We ran DD-r2SCAN on C on O's site in monoclinic HfO2 in P21/c (on the O site with 3 Hf neighbours at a mean 2.08 Å, net spin 1 μB at charge +1 and 0 μB at charge 0, in a metastable form at charge 0) (remark: it has rearranged away from the named sites; one charge is never the lowest (negative U); such values missed their lab check) and found that its structural relaxation energy of the q = +1 state from the atomic positions of the q = 0 state is 1.53 eV, its S (q = +1, from the q = 0 geometry) is 66, its energy of the effective phonon mode at charge +1, 1D configuration coordinate for the +1/0 transition is 20 meV, its structural relaxation energy of the q = 0 state from the atomic positions of the q = +1 state is 1.39 eV, its S (q = 0, from the q = +1 geometry) is 44 and its energy of the effective phonon mode at charge 0, 1D configuration coordinate for the +1/0 transition is 28 meV.
When the H_i–C_Si complex in β-Si3N4 (total magnetic moment 0 μB for q = -1 and 1 μB for q = -2) is calculated with r2SCAN (remark: it has rearranged away from the named sites; one charge is never the lowest (negative U); such values missed their lab check), the structural relaxation energy of the q = -1 state from the atomic positions of the q = -2 state is 1.89 eV.